Simulation summary

- intermetallic NbAg<sub>4</sub> (I4/m, tetragonal): DFT-LDA (remark: without LO-TO splitting) ω<sub>max</sub>(Γ) 203 1/cm
- intermetallic Au<sub>5</sub>Pt (P4/mmm, tetragonal): MN12-L density of states within about 0.2 eV of the Fermi energy 0.337 states/eV per atom
- K<sub>2</sub>TlAsI<sub>6</sub> (R3, rhombohedral): DFT-LDA volume per atom 39.9 A^3/atom
- PbSi<sub>4</sub>O<sub>9</sub> (C2, monoclinic): GGA-PBEsol compression modulus 142 GPa